Task: estimate the r²SCAN result for LiAuH₂S₂ (space group Pm, No. 6).
Answer: average nearest-neighbor distance at the 12-coordinate Li site 2.974 Å